Formula & Symmetry & Case & Method & Remark & Result \\
\hline
TaAu & Cmme & at 20 GPa & WC & - & N(E) within ~0.2 eV of E_F 0.643 states/eV per atom; average v_F 5.183 10⁵ m/s \\
Ag4BaLa & F-43m, no. 216 & - & DFT-r2SCAN & - & N(E) within ~0.2 eV of E_F 0.861 states/eV per atom; ħω_p (directional average) 3.160 eV; product of resistivity and electron mean free path, averaged over directions 17.29 10⁻¹⁶ Ω m² \\
Al2Fe3Si & P-3m1, no. 164 & - & WC & - & N(E) within ~0.2 eV of E_F 0.916 states/eV per atom; spin polarisation in the vicinity of the Fermi level -36.89 %; maximum local spin moment 0.377 Bohr magnetons \\
Mo2Ti & Cmmm, no. 65 & - & mBEEF & - & N(E) within ~0.2 eV of E_F 1.084 states/eV per atom \\
MgRuPd2 & P4/mmm & - & MS1 & - & N(E) within ~0.2 eV of E_F 1.047 states/eV per atom; average v_F 3.156 10⁵ m/s \\
AgCu2S4Si & I-42m, no. 121 & - & DFT-HSE06 & - & N(E) within ~0.2 eV of E_F 0.626 states/eV per atom \\
Fe2O5 & C2/m, no. 12 & constrained to the Ru2O5 lattice & HSE03 & - & N(E) within ~0.2 eV of E_F 0.097 states/eV per atom; spin polarisation in the vicinity of the Fermi level 65.59 %; maximum local spin moment 3.382 Bohr magnetons \\
AuCaCuGe2 & I-4m2, no. 119 & - & DFT-HSE06 & - & N(E) within ~0.2 eV of E_F 0.272 states/eV per atom \\
Mo3N5Ta2 & P-6m2, no. 187 & - & r²SCAN+D3(BJ)-ATM & - & N(E) within ~0.2 eV of E_F 0.419 states/eV per atom \\
Cu2CdSnSeSTe2 & Cm & - & DFT-r2SCAN & - & N(E) within ~0.2 eV of E_F 0.034 states/eV per atom \\
AgB2Ti2 & Cmmm, no. 65 & - & DFT-HSE06 & - & N(E) within ~0.2 eV of E_F 0.316 states/eV per atom \\
GePt2Zn2 & P-3m1, no. 164 & - & DFT-r2SCAN & - & N(E) within ~0.2 eV of E_F 0.333 states/eV per atom; ħω_p (directional average) 6.353 eV; ab-plane unscreened plasma frequency 6.982 eV; bare c-axis plasma frequency ω_p,c 4.858 eV; product of resistivity and electron mean free path, averaged over directions 10.89 10⁻¹⁶ Ω m²; bulk resistivity × MFP, basal plane 9.497 10⁻¹⁶ Ω m² \\
AsB4N2P & P3m1, no. 156 & - & DFT-PBEsol & - & N(E) within ~0.2 eV of E_F 0.087 states/eV per atom; G_H 147.4 GPa; VRH-averaged elastic modulus E 356.5 GPa; C11 365.1 GPa; C12 119.2 GPa; C13 70.43 GPa \\
B2Ni2Ta & I4/mmm, no. 139 & constrained to the HfNi2B2 lattice & rMS-RPBEl & - & N(E) within ~0.2 eV of E_F 0.625 states/eV per atom \\
C2Co4CuFeSc2 & I4/mmm, no. 139 & at a pressure of 8 GPa & WC & - & N(E) within ~0.2 eV of E_F 0.582 states/eV per atom \\
NbSi2Ta2 & P4/mbm, no. 127 & - & DFT-HSE06 & - & N(E) within ~0.2 eV of E_F 0.460 states/eV per atom \\
CsCl-type ruthenium monosilicide & Pm-3m, no. 221 & -2.4% uniaxial deformation along [111] & DFT-r2SCAN & - & N(E) within ~0.2 eV of E_F 0.093 states/eV per atom; E(ε) − E(0) 5.695 meV/atom; uniaxial stress σ (positive in tension) -6.358 GPa \\
Hf5In & P4/mmm, no. 123 & constrained to the Nb5In lattice & DFT-HSE06 & - & N(E) within ~0.2 eV of E_F 0.977 states/eV per atom \\
La6Al2NO & Fm-3m & - & DFT-PBEsol & doubtful & N(E) within ~0.2 eV of E_F 0.556 states/eV per atom \\
Ag2GaRh & P4/mmm, no. 123 & - & WC & - & N(E) within ~0.2 eV of E_F 0.237 states/eV per atom; average v_F 6.351 10⁵ m/s \\
PtRh5 & P4/mmm, no. 123 & - & HSE12s+SOC & - & N(E) within ~0.2 eV of E_F 0.896 states/eV per atom \\
NTiZr2 & Immm, no. 71 & constrained to the HfZr2N lattice & DFT-r2SCAN & - & N(E) within ~0.2 eV of E_F 0.577 states/eV per atom; average v_F 3.314 10⁵ m/s \\
AgBa2Cu & R3m, no. 160 & - & TPSS & - & N(E) within ~0.2 eV of E_F 0.695 states/eV per atom; average v_F 3.572 10⁵ m/s \\
AgGeS2Se & C2/m, no. 12 & -1.5% (001) biaxial strain & r²SCAN+D3(BJ) & - & N(E) within ~0.2 eV of E_F 0.572 states/eV per atom; E(ε) − E(0) 1.665 meV/atom; average in-plane normal stress (+ tensile, − compressive) -0.855 GPa \\
CaPd5 & P6/mmm, no. 191 & constrained to the SrPd5 lattice & DFT-PBEsol & - & N(E) within ~0.2 eV of E_F 0.904 states/eV per atom \\
CoLu2Ni3 & R-3m, no. 166 & - & DFT-HSE06 & - & N(E) within ~0.2 eV of E_F 0.351 states/eV per atom; spin polarisation in the vicinity of the Fermi level -6.64 %; G_H 24.03 GPa; VRH-averaged elastic modulus E 66.44 GPa; C11 115.1 GPa; C12 57.92 GPa \\
AgAl2Ti & Fm-3m, no. 225 & - & DFT-HSE06 & - & N(E) within ~0.2 eV of E_F 0.616 states/eV per atom; average v_F 3.926 10⁵ m/s \\
As3In4N & P3m1, no. 156 & at a pressure of 6 GPa & DFT-PBEsol & - & N(E) within ~0.2 eV of E_F 0.100 states/eV per atom \\
Ag4ScTi3 & I4mm, no. 107 & - & SOGGA11 & - & N(E) within ~0.2 eV of E_F 0.764 states/eV per atom \\
BaClPtSr & P2_1/m, no. 11 & - & optB86b-vdW & - & N(E) within ~0.2 eV of E_F 0.396 states/eV per atom \\
AlB2-type magnesium diboride & P6/mmm, no. 191 & - & HSE03 & - & N(E) within ~0.2 eV of E_F 0.192 states/eV per atom; average v_F 9.813 10⁵ m/s \\
AgBaCdPd & R3m, no. 160 & constrained to the BaPdAgIn lattice & r²SCAN-L & - & N(E) within ~0.2 eV of E_F 0.435 states/eV per atom; average v_F 6.112 10⁵ m/s \\